Computed values

[non-SCC DFTB+LJ (tight binding)] r-BN in R3m, rhombohedral, at 1.5 GPa: hole mass (harmonic mean over directions) = 0.950 m_e
[r2SCAN+D3(BJ)] CClN in Imm2, orthorhombic: hole mass (harmonic mean over directions) = 1.560 m_e
[SOGGA] Ga2Se2Te in I41md, -0.75% biaxial strain in the (001) plane: hole mass (harmonic mean over directions) = 0.345 m_e, energy relative to the unstrained cell = 0.757 meV/atom, mean in-plane stress, positive in tension = -0.481 GPa
[WC] SnC2N4 in Pn-3m, cubic (remark: doubtful): hole mass (harmonic mean over directions) = 1.652 m_e